Zr4S2Se5Te [P3m1, trigonal] by DFT (LDA) -> density of states within about 0.4 eV of the Fermi level 0.251 states/eV per atom
(100) Ga2ZnPdSr surface [I-4m2, tetragonal], t_film = 6.6 Å by HISS -> calculated band gap 0.00 eV
(100) Ba4SbTe2Br surface [I4/mmm, tetragonal], t_film = 3.4 Å by HISS -> calculated band gap 1.46 eV
SrSn2As2 [R-3m], (11-20) surface, 4.2 Å film by hybrid DFT (HSE06) (remark: doubtful: it includes the strain energy of another functional's geometry) -> surface energy 0.51 J/m²
(11-20) RhLiKF6 surface [P312, trigonal], t_film = 7.8 Å by DFT-PBEsol -> largest spin moment on one atom 0.625 μB
Al2CuRh [Fm-3m, cubic], point defect V_Rh^×, simulation box of 32 atoms by DFT (LDA) -> density of states within about 0.4 eV of the Fermi level 0.378 states/eV per atom
(11-20) Al4Ni2RhIr surface [R-3m, rhombohedral], t_film = 8.3 Å by MACE-MPA-0 (machine-learned potential) -> surface energy 1.50 J/m²
Bi2Te2S [P-1], neutral Te-on-Bi antisite (6-fold site), 30-atom cell, from the pure elements by MACE-MPA-0 (machine-learned potential) -> defect formation energy 0.86 eV
Nb2SSe3 [P-6m2, hexagonal], point defect Sb_Nb (site 1 of 3), 1 out of 12 by GAM (remark: doubtful: it includes the strain energy of another functional's geometry) -> substitution energy 3.08 eV
(101) Sn4Cu surface [P4/nbm, tetragonal], t_film = 4.3 Å by DFT-PBEsol -> density of states within about 0.2 eV of the Fermi level 0.428 states/eV per atom
Mg3Au2Zn2 [Cmmm] by DFT (LDA) -> density of states within about 0.2 eV of the Fermi level 0.280 states/eV per atom
Pd5Ag7Sn3Sb [Pm], Zn substituting for Ag (site 6 of 7), 1 in 14 by DFT-PBEsol -> density of states within about 0.4 eV of the Fermi level 0.377 states/eV per atom
Ir3Cr [Pm-3m, cubic], point defect Ti_Cr, 1 out of 8 by DFT (r2SCAN) -> substitution energy -1.81 eV
Al3Sc5N8 [P2/m, monoclinic], point defect V_Sc^× (site 2 of 4), simulation box of 32 atoms by DFT (LDA) (remark: doubtful) -> net spin moment of the cell 0.062 μB, largest spin moment on one atom 0.015 μB
(11-20) InPd2Sr surface [P63/mmc, hexagonal], t_film = 9.2 Å by DFT-PBEsol -> surface energy 0.98 J/m²
(010) MgSrBaAs2 surface [Cmc21, orthorhombic], t_film = 17.3 Å by DFT-PBEsol -> ionization potential 2.84 eV